r2SCAN predicts that Sb3AsSe8 in Cm has an effective mass of electrons of 0.32 m0.
r²SCAN+D3(BJ) gives In$_5$GaTeSe$_5$ in Cm an effective mass of electrons of 0.12 m0.
HSE06 predicts that ilmenite-type CuVO$_3$ in R-3 has an effective mass of electrons of 1.92 m0.
PBEsol gives Li2HgSiSe4 in Pmn21 an effective mass of electrons of 0.19 m0.
r2SCAN gives Hf2MoWO10 in Pm an effective mass of electrons of 0.98 m0.
r2SCAN gives Sr$_5$Nb$_3$VO$_{15}$ in P3m1 (remark: doubtful) an effective mass of electrons of 4.11 m0.
HISS+SOC gives HfSn2GeO8 in Cmmm an effective mass of electrons of 0.33 m0.
rev-vdW-DF2 predicts that ordered W$_{0.5}$Mo$_{0.5}$O$_3$ in Pm (remark: doubtful) has an effective mass of electrons of 0.74 m0.
TASK gives RbScTe$_2$ in R-3m an effective mass of electrons of 0.81 m0.
HSE06 predicts that Cu$_3$VSSe$_3$ in R3m has an effective mass of electrons of 1.80 m0.
PBEsol gives Th$_2$Pb$_2$IBr$_{11}$ in P1 (remark: doubtful) an effective mass of electrons of 0.91 m0.
HISS predicts that a sheet of CoSeBr in C2/m (3 layers) has an effective mass of electrons of 0.45 m0.
HSE06 gives K2AuI3Br2 in P-1 (remark: doubtful) an effective mass of electrons of 0.13 m0.
r2SCAN gives an ultrathin sheet of Ga4 S2 Se1 Te1 an effective mass of electrons of 0.23 m0.
PBEsol gives Sr4SiGeF16 in C2/m an effective mass of electrons of 0.82 m0.
BLYP predicts that Ir$_4$Bi$_3$SbSe$_4$ in R3 has an effective mass of electrons of 0.31 m0.